Computed values

mBEEF gives InS (Pnnm) (+1.5% shear strain between [010] and [001]) a hole mass (harmonic mean over directions) of 0.598 m_e.
r2SCAN+rVV10 gives ordered Sn0.5Ge0.5S0.5Se0.5 (Pm, No. 6) (shear strain of +2.25% between the [100] and [001] directions) a hole mass (harmonic mean over directions) of 0.762 m_e, an energy relative to the unstrained cell of 0.863 meV/atom and a shear stress of 0.494 GPa.
DFT-PBEsol predicts that ordered Na0.5Li0.5NbS2 (P-3m1, No. 164) has a hole mass (harmonic mean over directions) of 0.603 m_e, a shear modulus (Hill average) of 57.47 GPa, a Young's modulus (Hill average) of 140.9 GPa, an elastic constant C11 of 188.2 GPa and an elastic constant C12 of 52.64 GPa.
DFT (LDA) gives CH3GeNO (Pnma) (at 6 GPa) a hole mass (harmonic mean over directions) of 2.170 m_e.
DFT-HSE06 predicts that lanthanum zirconium oxide (La2Zr2O7) (Fd-3m, No. 227) (ε_biax = +2.4% in the (111) plane) (remark: doubtful) has a hole mass (harmonic mean over directions) of 0.847 m_e.
DFT-PBEsol gives cubic CaSiO3 perovskite (Pm-3m) (at 6 GPa) a hole mass (harmonic mean over directions) of 0.847 m_e.
PBEsol+D3(BJ) gives AgHS (Aem2, No. 39) a hole mass (harmonic mean over directions) of 0.498 m_e.
DFT-PBEsol predicts that CaTiGe2O7 (C2, No. 5) has a hole mass (harmonic mean over directions) of 2.116 m_e.
DFT-r2SCAN predicts that BaCaSbH (P63mc, No. 186) (remark: doubtful) has a hole mass (harmonic mean over directions) of 1.205 m_e.
DFT-PBEsol predicts that CsS3Br (R3m, No. 160) (with the lattice vectors of CsS3Cl) (remark: doubtful) has a hole mass (harmonic mean over directions) of 2.862 m_e.
rev-vdW-DF2 predicts that LaFCl2 (R3m) has a hole mass (harmonic mean over directions) of 1.116 m_e.
MS2 gives ordered WS0.75Se1.25 (Pm, No. 6) (ε_biax = -1.6% in the (001) plane) a hole mass (harmonic mean over directions) of 0.883 m_e.
r2SCAN+rVV10+SOC gives C6F4I2 (P21/c, No. 14) (ε_biax = -1% in the (001) plane) a hole mass (harmonic mean over directions) of 1.881 m_e.
DFT (LDA) predicts that LiHf2N3 (P-3m1, No. 164) has a hole mass (harmonic mean over directions) of 0.726 m_e.
DFT-r2SCAN predicts that CaMgMo2N6 (P1, No. 1) has a hole mass (harmonic mean over directions) of 1.161 m_e.
optB88-vdW gives indium pyrosilicate (In2Si2O7) (P21/m, No. 11) (remark: doubtful) a hole mass (harmonic mean over directions) of 3.785 m_e.
AM05 gives NaCd2AlTe4 (I-42m, No. 121) a hole mass (harmonic mean over directions) of 0.312 m_e.
DFT-PBEsol gives Cs2MoOBr5 (I4mm, No. 107) a hole mass (harmonic mean over directions) of 2.106 m_e and a largest spin moment on one atom of 0.802 μB.
DFT (LDA) predicts that Ge2ZnO2Cl2 (C2/m, No. 12) has a hole mass (harmonic mean over directions) of 1.711 m_e.
MS2 predicts that KMg4As3 (R-3m, No. 166) has a hole mass (harmonic mean over directions) of 0.363 m_e.
DFT-PBEsol gives Hf2CN4 (P-3m1, No. 164) (ε_biax = +3% in the (0001) plane) (remark: doubtful) a hole mass (harmonic mean over directions) of 1.446 m_e.
rVV10 gives C6H6N4O2 (P-1, No. 2) (ε_biax = +1.5% in the (001) plane) (remark: doubtful) a hole mass (harmonic mean over directions) of 4.305 m_e.
r2SCAN+D3(BJ) gives ScGaCl6 (C2, No. 5) a hole mass (harmonic mean over directions) of 1.662 m_e and a median energy of the optical transitions of 9.195 eV.
DFT-r2SCAN predicts that wolframite-type MgWO4 (P2/c) (-0.5% uniaxial strain along [010]) (remark: doubtful: two programs disagree under PBEsol) has a hole mass (harmonic mean over directions) of 2.451 m_e.